Calculated properties

crystal & system & theory & result \\
\hline
alpha-Al$_{2}$O$_{3}$ & pair made of a substitutional zinc impurity at the aluminum site and a substitutional carbon impurity at the oxygen site, q = +2, S = 1/2, approximately C1 symmetry & PBEsol on HSE06 geometries & total aluminum spin population 0.08 electrons; total carbon spin population 0.54 electrons; total oxygen spin population 0.33 electrons; total zinc spin population 0.05 electrons \\
AlN & pair made of the aluminum vacancy and a substitutional gallium impurity at the aluminum site, spin-3/2 center with charge 0, near-Cs symmetry & DFT-HSE06 & total aluminum spin population 0.01 electrons; total gallium spin population 0.00 electrons; total nitrogen spin population 3.00 electrons \\
4H-SiC & pair made of a substitutional magnesium impurity at the silicon site and a substitutional aluminum impurity at the silicon site, 4H phase, net charge -1, total spin 1, silicon h site and silicon k site, approximate point group Cs & DD-PBE0 on HSE06 geometries & total aluminum spin population 0.01 electrons; total carbon spin population 1.81 electrons; total magnesium spin population 0.11 electrons; total silicon spin population 0.07 electrons \\